DFT results

Within HSEsol, a neutral vanadium vacancy in vanadium monosulfide [No. 187] (36-site supercell) is found to have a density of states within about 0.4 eV of the Fermi energy of 0.501 states/eV per atom.
A neutral Zn-on-In antisite (site 2 of 3) in Ba2Zn3In4Sn [P-4m2] (30-atom cell, from the pure elements) was studied in HSE06 (remark: doubtful: it includes the strain energy of another functional's geometry), where its formation energy equals 0.49 eV.
Within HSE06, a (110) film of Zr3Ti2Zn (about 9 Å thick, with Mn for the outermost Ti) is found to have a density of states within about 0.2 eV of the Fermi energy of 0.687 states/eV per atom.
Within PBEsol, the Ta$_2$Ru(001) surface [No. 139] (film 4.8 angstroms in thickness) is found to have a calculated band gap of 0.00 eV.
S substituting for P (site 1 of 2) in Y5HfP6 [C2/m] (1 in 18) was studied in r2SCAN, where its ΔE$_{sub}$ equals -1.17 eV.
Within HSE06, the V$_8$N(100) surface [No. 136] (film 8.6 angstroms in thickness) is found to have a work function of 4.81 eV.
Ta$_2$Nb [No. 139] was studied in PBEsol, where its bulk modulus B equals 199 GPa.
A neutral Se interstitial in MgIn2Se4 [Fd-3m] (28-atom cell) was studied in r2SCAN, where its displacement d$_{max}$ of the most displaced host atom equals 0.773 Å.
the Sc$_2$InGa$_2$N$_5$(100) surface [No. 12] (film 10.4 angstroms in thickness) was studied in r2SCAN, where its nearest-neighbor distance averaged over all atoms equals 2.081 Å, its separation of the film's two opposite outermost atomic planes equals 9.688 Å and its smallest interatomic separation equals 1.917 Å.
the silver trifluoride(001) surface [No. 62] (film 8.4 angstroms in thickness) was studied in HSE06 (remark: doubtful), where its calculated minimum vertical band gap equals 0.582 eV.
Within r2SCAN, a Zn substitutional on Al in Au$_5$Al$_2$ [No. 2] (1 out of 8) (remark: doubtful: it includes the strain energy of another functional's geometry) is found to have a ΔE$_{sub}$ of 0.52 eV.
Within r²SCAN+SOC, a neutral P vacancy (site 1 of 2) in La$_5$P$_4$Sb [No. 12] (30-site supercell) is found to have a density of states within about 0.4 eV of the Fermi energy of 0.282 states/eV per atom.
The (001) surface of Pd4Ni [I4/mmm] (9.3 Å film) was studied in r2SCAN (remark: doubtful: two programs disagree under PBEsol), where its net magnetic moment μ equals 0.41 μB/atom.
Within AM05, Ru$_2$Pt$_5$AgAl$_7$ [No. 8] is found to have a density of states within about 0.4 eV of the Fermi energy of 0.530 states/eV per atom.
Within PBEsol, a Ge substitutional on Si in La$_5$Si$_2$Sb [No. 69] (1 out of 8) is found to have a cell length a of 11.35 Å, a lattice parameter b of 11.36 Å, a cell parameter along the c axis of 14.07 Å, a mean nearest-neighbor distance d$_{NN}$ of the dopant site of 2.761 Å and a relative change in mean atomic volume of 0.171 %.
Within optPBE-vdW, a neutral Mn vacancy (site 2 of 2) in Mn$_3$Ge [No. 139] (32-site supercell) is found to have a density of states within about 0.4 eV of the Fermi energy of 0.781 states/eV per atom, a spin polarisation near the Fermi level of -33.18 %, a net magnetic moment of the simulation cell (spin only) of 5.916 μB and a largest on-site spin moment of 2.630 μB.
Within SevenNet-0 (machine-learned potential), the Ir$_3$Zn$_2$Ga(010) surface [No. 65] (film 19.1 angstroms in thickness) is found to have a specific surface energy of 1.65 J/m².
Li$_8$SrCaBi$_4$ [No. 10] was studied in LDA (VWN), where its harmonic average of the effective mass of holes over crystal directions equals 0.168 mₑ.
Ga substituting for In in WPt6In [P4/mmm] (1 in 4) was studied in r²SCAN+SOC (remark: doubtful: it includes the strain energy of another functional's geometry), where its ΔE$_{sub}$ equals 0.08 eV.
the scandium monogermanide(001) surface [No. 62] (film 5.4 angstroms in thickness) was studied in HSE06, where its work function equals 3.61 eV.
the Zr$_3$VIn$_2$C$_2$(11-20) surface [No. 156] (film 8.1 angstroms in thickness) was studied in HSE06, where its calculated band gap equals 0.00 eV.
the Au$_3$SnSb$_2$(100) surface [No. 139] (film 6.0 angstroms in thickness) was studied in HISS, where its density of states within about 0.2 eV of the Fermi energy equals 0.451 states/eV per atom.
Neutral antisite Hf on the vanadium sublattice in Hf$_5$VC$_2$N$_4$ [No. 156] (48-atom supercell, referenced to the pure elements) was studied in mBEEF (remark: doubtful: it includes the strain energy of another functional's geometry), where its formation energy equals -1.91 eV.
Within r2SCAN, a neutral Cu interstitial defect in In$_6$AlAs$_5$Sb$_2$ [No. 1] (28-site supercell) is found to have a displacement d$_{max}$ of the most displaced host atom of 0.099 Å.
The (001) surface of OsGa2 [Fddd] (8.7 Å film) was studied in HSE06 (remark: doubtful: the k-mesh, or the interpolation on it, may be too coarse), where its work function equals 4.46 eV.
the ZrAg$_4$(001) surface [No. 71] (film 7.3 angstroms in thickness) was studied in SevenNet-0 (machine-learned potential), where its specific surface energy equals 0.95 J/m².
A Zr substitutional on Al (site 1 of 2) in D022 niobium trialuminide [No. 139] (1 out of 27) was studied in HSE06, where its ΔE$_{sub}$ equals 1.07 eV.
Within HSEsol, the Cs$_2$AuH$_5$(100) surface [No. 107] (film 15.5 angstroms in thickness) is found to have a calculated band gap of 2.24 eV.
Within LDA, V$_2$SeS [No. 26] is found to have a R at 589 nm of 46.81 %, an optical constant n at 589 nm of 3.316, a 589 nm extinction coefficient of 2.512, an optical constant n at 193 nm of 1.671 and a 193 nm extinction coefficient of 2.270.
Within AM05, BaRhB [No. 129] is found to have a density of states within about 0.4 eV of the Fermi energy of 0.599 states/eV per atom.
The neutral P self-interstitial in In$_2$Ga$_2$PSb$_3$ [No. 156] (32-site supercell) was studied in r2SCAN, where its displacement d$_{max}$ of the most displaced host atom equals 1.775 Å.
Within vdW-DF-cx, the (110) surface of Au3Cu [Pmmm] (8.1 Å film) (remark: doubtful: it includes the strain energy of another functional's geometry) is found to have a specific surface energy of 1.65 J/m².